Calculations on the (10-10) face of kotulskite (PdTe) (sites: 1) with RPA, on RPBE's structures yield a RPA adsorption energy of H of 0.29 eV.
Calculations on the (31-1) surface of Zr2V2C3 [C2/m] (sites: 1) with RPA, on RPBE's structures yield a RPA adsorption energy of H of -1.11 eV.
With RPA, on RPBE's structures, we obtain for the (010) surface of WAlB [Cmcm] (sites: 1) a RPA adsorption energy of H of -0.80 eV.
Calculations on the (3 1 0) face of Pd₄CuIn [#12] with RPA, on RPBE's structures yield a RPA adsorption energy of H of -0.50 eV, a RPA adsorption energy of CO of -1.25 eV and an E_ads(H) − E_ads(CO) (RPA) of 0.75 eV.
Calculations on the (0001) surface of Sr2IrSi [R3m] (sites: 1) with RPA, on RPBE's structures yield a RPA adsorption energy of H of -0.64 eV, a RPA adsorption energy of CO of -0.55 eV and an E_ads(H) − E_ads(CO) (RPA) of -0.09 eV.
Calculations on the (1 1 1) face of fcc Fe (sites: 1) with RPA, on RPBE's structures yield a RPA adsorption energy of H of -0.41 eV.
With RPA, on RPBE's structures, we obtain for the (1 0 2) face of MnRhAl₂ [#123] a RPA adsorption energy of H of -0.41 eV.
With RPA, on RPBE's structures, we obtain for the (1 0 0) face of Ag₃Sb [#59] (sites: 1) a RPA adsorption energy of H of 0.34 eV.